Simulation summary

interstitial H near the interface of HfO2 on In-terminated InAs(001), 6.2 Å into the InAs from interface 1, the upper cation-terminated (001) face of InAs against HfO2, bonded to 1 As at charge +1, bonded to 1 In at charge -1 by r2SCAN (remark: one site in one model; its depth differs with its charge; the same calculation in HSE06 missed its lab check) => U_eff (q = 0) -0.57 eV